First-principles data

## TaIrGa (space group #189)
r²SCAN results
worst-axis resistivity scaling figure of merit ρ0 × λ: 36.1 ×10⁻¹⁶ Ω m²

## NdCoSi3 (space group #107)
r²SCAN results
worst-axis resistivity scaling figure of merit ρ0 × λ: 21.3 ×10⁻¹⁶ Ω m²

## Ta4NbIn (space group C2/m)
r²SCAN results
worst-axis resistivity scaling figure of merit ρ0 × λ: 22.7 ×10⁻¹⁶ Ω m²

## La3Ni7Au2 (space group R-3m)
r²SCAN results
worst-axis resistivity scaling figure of merit ρ0 × λ: 30.7 ×10⁻¹⁶ Ω m²

## BaAg2ZnAl (space group #44)
r²SCAN results
worst-axis resistivity scaling figure of merit ρ0 × λ: 28.4 ×10⁻¹⁶ Ω m²

## SrZn6Si2 (space group #123)
r²SCAN results
worst-axis resistivity scaling figure of merit ρ0 × λ: 19.2 ×10⁻¹⁶ Ω m²

## Sc2HfCu3 (space group #65)
r²SCAN results
worst-axis resistivity scaling figure of merit ρ0 × λ: 11.3 ×10⁻¹⁶ Ω m²

## Ti2AuGa (space group P4/mmm)
r²SCAN results
worst-axis resistivity scaling figure of merit ρ0 × λ: 34.9 ×10⁻¹⁶ Ω m²

## La4BiSb2Se (space group #10)
r2SCAN+rVV10 results
worst-axis resistivity scaling figure of merit ρ0 × λ: 34.0 ×10⁻¹⁶ Ω m²

## NiPtNbO6 (space group P42nm)
r2SCAN+U results
worst-axis resistivity scaling figure of merit ρ0 × λ: 83.0 ×10⁻¹⁶ Ω m²
transport spin polarization Pt: -69 %

## CaNi4Cu8 (space group #139)
r²SCAN results
worst-axis resistivity scaling figure of merit ρ0 × λ: 12.5 ×10⁻¹⁶ Ω m²

## Cr2Rh3Zn (space group #47)
r²SCAN results
worst-axis resistivity scaling figure of merit ρ0 × λ: 21.6 ×10⁻¹⁶ Ω m²

## Yb2RhOsO6 (space group #12)
r²SCAN results
worst-axis resistivity scaling figure of merit ρ0 × λ: 107 ×10⁻¹⁶ Ω m²
transport spin polarization Pt: -100 %

## TmMn2Ge2 (space group I4/mmm)
r²SCAN results
worst-axis resistivity scaling figure of merit ρ0 × λ: 35.7 ×10⁻¹⁶ Ω m²

## Ba3Au3As2 (space group #63)
r2SCAN+rVV10 results
worst-axis resistivity scaling figure of merit ρ0 × λ: 337 ×10⁻¹⁶ Ω m²

## V5Ga (space group #65)
r²SCAN results
worst-axis resistivity scaling figure of merit ρ0 × λ: 31.2 ×10⁻¹⁶ Ω m²

## TbNi4Si (space group Cmmm)
r²SCAN results
worst-axis resistivity scaling figure of merit ρ0 × λ: 15.1 ×10⁻¹⁶ Ω m²

## ZrPt2Au (space group I4/mmm)
r²SCAN results
worst-axis resistivity scaling figure of merit ρ0 × λ: 19.5 ×10⁻¹⁶ Ω m²

## BiNbSe (space group C2/m)
r²SCAN results
worst-axis resistivity scaling figure of merit ρ0 × λ: 66.6 ×10⁻¹⁶ Ω m²

## TaNbRhIr (space group #119)
r²SCAN results
worst-axis resistivity scaling figure of merit ρ0 × λ: 10.4 ×10⁻¹⁶ Ω m²

## Ti4AgN2 (space group #63)
r²SCAN results
worst-axis resistivity scaling figure of merit ρ0 × λ: 26.9 ×10⁻¹⁶ Ω m²

## BaZnAlSi2 (space group I-4m2)
r²SCAN results
worst-axis resistivity scaling figure of merit ρ0 × λ: 24.5 ×10⁻¹⁶ Ω m²

## Sr2Ga2Al3 (space group C2/m)
r²SCAN results
worst-axis resistivity scaling figure of merit ρ0 × λ: 30.9 ×10⁻¹⁶ Ω m²

## BaMg2Sn2 (space group I4/mmm)
r²SCAN results
worst-axis resistivity scaling figure of merit ρ0 × λ: 64.1 ×10⁻¹⁶ Ω m²